Computed values

A full inhibitor layer of butylsilane (bound by SiH3(nBu) + H* → SiC4H11* + H2) on amorphous HfO2 with 6.7 OH per nm² (1.19 nm² cell, 4.2 molecules per nm²) was studied in r²SCAN+rVV10 (remark: this method missed its lab check on layers' densities and losses; one patch of a glass that a learned potential made; this layer may not form), where its average energy change of the reaction per molecule equals -1.30 eV.